First-principles data

(1 1 0) AgAuScY surface [F-43m], t_film = 4.9 Å; r2SCAN; mean distance to the nearest neighbour 2.776 Å; distance between the film's outermost nuclei 2.954 Å; shortest distance between two atoms 2.700 Å
PdCuBr6 [C2/m], sheet, 2 layers; r2SCAN+D3(BJ); mean distance to the nearest neighbour 2.463 Å; height between the outermost atoms 8.771 Å; mean spacing of the layers 5.405 Å
CsLiPbSe2, (001) film, about 10 Å thick (on the ordered crystal's own axes), with Rb for the outermost Cs; PBEsol; mean distance to the nearest neighbour 2.775 Å; height between the outermost atoms 6.168 Å; distance from a replaced site to the nearest atom of the rest of the film 3.387 Å
(1 1 0) Au5HfZn4 surface [P4/mmm], t_film = 4.4 Å; r2SCAN; mean distance to the nearest neighbour 2.727 Å; distance between the film's outermost nuclei 2.584 Å; shortest distance between two atoms 2.704 Å